{"compound": "reaction CH2C(CH2)C(CH)CH* → CH2C(CH2)CCH* + CH* on Ru/Si-terminated CsCl-type RuSi(110)", "method": "RPBE//rev-vdW-DF2", "remark": "not checked against measurements; the surface itself rearranges", "ΔE of reaction with adsorbates at infinite separation [eV]": 0.69}
{"compound": "transition state of the gas-phase ligand exchange Si(CH3)3(N(CH3)2) + SiH2Cl2 → SiCl(CH3)3 + SiH2ClN(CH3)2", "system": "along the singlet reaction coordinate", "method": "ωB97X-D3(BJ)", "r(Si–N) for the bond being broken [Å]": 2.07, "MBO of the breaking Si–N bond": 0.60, "r(Si–Cl) for the bond being broken [Å]": 2.44, "MBO of the breaking Si–Cl bond": 0.48, "r_Si–Cl (forming bond) [Å]": 2.41, "BO_Mayer(Si–Cl) of the forming bond": 0.58}
{"compound": "amorphous In-Ga-Zn oxide (In:Ga:Zn = 3:1:2)", "system": "O atom (bonded to 2 In and 2 Zn; 2.85 Å from the defect) at interstitial H (charge -1; as H on metal; nearest metals Zn at 1.7 Å, In at 1.9 Å, In at 2.8 Å, Zn at 3.0 Å and Zn at 3.2 Å)", "method": "r²SCAN", "remark": "such values missed their lab check; a learned potential made the glass; usually not the lowest form at this charge; includes a lasting rearrangement of the glass", "C_Q(¹⁷O) [MHz]": 4.38, "quadrupolar asymmetry": 0.34}
{"compound": "amorphous gallium-zinc oxide (5:1 Ga:Zn)", "system": "O atom (bonded to 3 Ga; 3.04 Å from the defect) at an O vacancy holding one H (charge -1; as H on metal; the missing O was bonded to 3 Ga; nearest metals Ga at 1.5 Å, Ga at 1.7 Å, Ga at 2.1 Å, Ga at 3.2 Å and Ga at 3.4 Å)", "method": "r²SCAN", "remark": "such values missed their lab check; a learned potential made the glass; metals trap two of the electrons, and in HSE06 such forms are almost never as stable as charge +1", "C_Q(¹⁷O) [MHz]": 4.65, "quadrupolar asymmetry": 0.59}
{"compound": "aluminum–lanthanum neutral-atom pair in isolation", "system": "lowest-energy state found, zero impact parameter, as a function of c.m. collision energy", "method": "scalar-relativistic Hartree-Fock", "remark": "not checked against measurements", "distance of closest approach at 1 eV [Å]": 2.264, "distance of closest approach at 3 eV [Å]": 2.082, "distance of closest approach at 10 eV [Å]": 1.748, "distance of closest approach at 30 eV [Å]": 1.448, "distance of closest approach at 100 eV [Å]": 1.103, "distance of closest approach at 300 eV [Å]": 0.801}
{"compound": "Ge-doped ZnO (P63mc, 2.08% of Zn sites substituted, 8.8×10²⁰ cm⁻³)", "system": "periodically repeated neutral dopants, lattice constants fixed at the undoped r2SCAN values, no SOC", "method": "HSE06 on r2SCAN geometries", "remark": "this method missed its lab check", "calculated E_g(doped) − E_g(undoped), taken between host-like band edges [eV]": -0.276}
{"compound": "the reaction Ni(CH3N(CH3)CHCH(CH3)O)(dmap)* → Ni(dmap)* + CH3N(CH3)CHCH(CH3)O* on Si-terminated NiSi2(111)", "system": "dmap: 1-dimethylamino-2-propoxide", "method": "r2SCAN+rVV10//rev-vdW-DF2", "remark": "the same calculation in rev-vdW-DF2 missed its lab check; an earlier saddle may be higher", "forward barrier E_a,fwd, referenced to the adsorbed reactant [eV]": 0.31}
{"compound": "an isolated pair of neutral Ca and Cd atoms", "system": "lowest electronic state found, relative to the separate atoms", "method": "scalar-relativistic Hartree-Fock", "remark": "not checked against measurements", "interatomic potential energy U(r) at r = 0.6 Å [eV]": 988.0, "interatomic potential energy U(r) at r = 0.7 Å [eV]": 572.0, "interatomic potential energy U(r) at r = 0.8 Å [eV]": 343.2, "interatomic potential energy U(r) at r = 0.9 Å [eV]": 216.8, "interatomic potential energy U(r) at r = 1 Å [eV]": 143.0, "interatomic potential energy U(r) at r = 1.1 Å [eV]": 97.29}
{"compound": "Al/Co-terminated CoAl(110): Al(Me-amd)(C2H5)* -> Al(C2H5)* + Me-amd*", "system": "Me-amd: N,N'-dimethylacetamidinate", "method": "r2SCAN+rVV10//rev-vdW-DF2", "remark": "the same calculation in rev-vdW-DF2 missed its lab check; the slab's lower magnetic state isn't used", "forward barrier E_a,fwd, referenced to the adsorbed reactant [eV]": 0.17}
{"compound": "TaSi2", "space_group": "P6222", "system": "off-center O_Ta", "method": "r2SCAN + defect scattering theory", "remark": "not checked against measurements", "Δρ_0,avg/c in the dilute limit [μΩ cm per at.%]": 74.6, "a-axis residual resistivity per atomic percent in the dilute limit [μΩ cm per at.%]": 85.5, "Δρ_0,c per at.% in the dilute limit [μΩ cm per at.%]": 52.9}
{"compound": "a-Si3N4 surface bearing 4.3 NH2 groups and 4.3 NH groups per nm²", "system": "reaction N-H* + HfCl4 → N-HfCl3* + HCl at a full inhibitor layer of acetylacetone (enol) (bound by Hacac + NH2* → C5H7O2* + NH3; 3.4 per nm²), less one molecule per cell,, 1.16 nm² slab cell, gas phase at 10 Pa", "method": "transition-state theory on HSE06-D3(BJ)//r2SCAN+rVV10", "remark": "not checked against measurements; from a constrained structure, not a true saddle; its edge-sharing tetrahedra may be unusually reactive; one patch of a glass that a learned potential made; the separated products may be too high; the slab has a lower form; with estimated vibrations", "log10 of the net rate per site in s⁻¹ at 150 °C, ignoring competing reactions": -6.3, "log10 of the net rate per site in s⁻¹ at 250 °C, ignoring competing reactions": -2.2, "log10 of the net rate per site in s⁻¹ at 350 °C, ignoring competing reactions": -1.3}
{"compound": "bare amorphous InGaZnO4", "system": "P atom (bonded to 3 H, and to Zn of the surface) of intact adsorbed PH3, coverage 0.86 per nm²", "method": "HSE06 ΔSCF on r2SCAN+rVV10 geometries", "remark": "its lab check passed, but had no case like this; one small patch, and a learned potential made the glass", "P 2p3/2 binding energy (referenced to the vacuum level of the adsorbate-free surface, calibrated to one measured line) [eV]": 138.05}
{"compound": "gas-phase reaction HiPr-amd → CH3CH(CH3)NHC(CH3)N + CH3CHCH3", "system": "HiPr-amd: N,N'-diisopropylacetamidine", "method": "rev-vdW-DF2//PBE0-D3(BJ)", "remark": "not checked against measurements", "Δ_rH(298 K) [kJ mol⁻¹]": 315.5}
{"compound": "gaseous Ru(CO)(N2)⁺", "system": "quartet, cation of: carbonyl(dinitrogen)ruthenium", "method": "ωB97X-D3(BJ)", "Hirshfeld charge on Ru [e]": 0.70, "Hirshfeld charge of the carbonyl ligand [e]": 0.13, "Hirshfeld charge on the dinitrogen ligand [e]": 0.17, "Hirshfeld ρ_s(Ru)": 2.96, "Hirshfeld ρ_s(CO ligand)": 0.02, "Hirshfeld spin population on the dinitrogen ligand": 0.02}
{"compound": "amorphous HfO2 with 6.7 OH per nm²", "system": "reaction O-H* + Hf(MeCp)2Me(OMe) → O-Hf(MeCp)2Me* + MeOH (Hf(MeCp)2Me(OMe) = methoxo(methyl)bis(methylcyclopentadienyl)hafnium), 1.19 nm² cell", "method": "optB88-vdW//r2SCAN+rVV10", "remark": "not checked against measurements; one patch of a glass that a learned potential made", "reaction energy from the separated reactants to the adsorbed products [eV]": -0.87, "ΔE_rxn (separated reactants → separated products) [eV]": -0.16, "reaction energy from the separated reactants to the separated products, with the surface annealed [eV]": -0.79, "E_des of the gaseous product [eV]": 0.71}
{"compound": "ZrSiO4", "space_group": "I41/amd", "system": "interstitial H next to interstitial H, in its lowest form at each charge", "method": "HSE", "remark": "the pair may not be bound; not checked against measurements", "minimum principal component of the elastic dipole tensor, charge state -2, Fermi level at the valence band maximum (positive for expansion) [eV]": 5.0, "middle of the three eigenvalues of the elastic dipole P, charge state q = -2, Fermi level pinned at the VBM, P > 0 for expansion [eV]": 11.2, "maximum eigenvalue of the elastic dipole tensor P_ij for q = -2 and E_F = E_VBM (positive = expansive) [eV]": 14.8}